Computed values

Task: estimate the HISS result for AlIn2Mn5 (space group I4/mmm).
Answer: calculated band-gap energy 0.00 eV

Q: What does PBEsol give for AuNaKRbF6 (space group F-43m)?
A: The calculated band-gap energy is 0.00 eV.

Q: What does DSH give for C12H16CdN2O8 (space group C2/m)?
A: The calculated band-gap energy is 6.80 eV.

Task: estimate the B3PW91 result for Mg3P2O8 (space group Cmce) (+2% isotropic strain within the (001) plane).
Answer: calculated band-gap energy 7.19 eV

Q: What does WC give for LaAu2Zn2 (space group I4/mmm)?
A: The calculated band-gap energy is 0.00 eV.

Task: estimate the HSE06 result for Nb2La2PbO9 (space group I4/mmm) (lattice parameters set to BaLa2Nb2O9 values).
Answer: calculated band-gap energy 2.69 eV

Q: What does MN12-SX give for Mg3ZnSe3Te (space group Pmm2)?
A: The calculated band-gap energy is 2.54 eV.

Q: What does DD-RSH-CAM give for Bi2Se2ICl (space group P3m1)?
A: The calculated band-gap energy is 1.53 eV.

Task: estimate the BEEF-vdW result for SnPt2U (space group P6_3/mmc) (+0.8% isotropic strain within the (0001) plane).
Answer: calculated band-gap energy 0.00 eV
When unstrained SnPt2U (ZrPt2Al type, P63/mmc) is measured, the band gap is 0 eV (a metal, no gap).

Q: What does r2SCAN give for CdO (space group Pm-3m)?
A: The calculated band-gap energy is 0.00 eV.
Experimentally, CdO (Fm-3m) has an optical gap of 2.5 eV (direct).

Q: What does r2SCAN give for stannite Cu2HgGeS4 (space group I-42m) (-1% uniaxial strain along [100])?
A: The calculated band-gap energy is 0.33 eV.
When unstrained Cu2HgGeS4 (high-temperature orthorhombic, Pmn21) is measured, the band gap is 1.6 eV.

Q: What does LAK give for In2Sc2YN5 (space group R3m)?
A: The calculated band-gap energy is 1.79 eV.

Task: estimate the r2SCAN+D3(BJ) result for C2Cl4N3P (space group Cmcm) (P = 8 GPa).
Answer: calculated band-gap energy 3.48 eV

Q: What does MS1 give for ZrPd2Cu (space group I4/mmm) (-1.5% biaxial strain in the (110) plane)?
A: The calculated band-gap energy is 0.00 eV.

Q: What does GW (G0W0@HSE06) give for ZnTe (space group P6_422) (-2% isotropic strain within the (10-10) plane)?
A: The calculated band-gap energy is 1.50 eV.
As measured, unstrained ZnTe (phase not stated) has a band gap of 2.26 eV (300 K, direct; zincblende and wurtzite not distinguished).

Q: What does M08-SO give for AlKTe2 (space group P4_2/m) (-3% isotropic strain within the (001) plane)?
A: The calculated band-gap energy is 3.79 eV.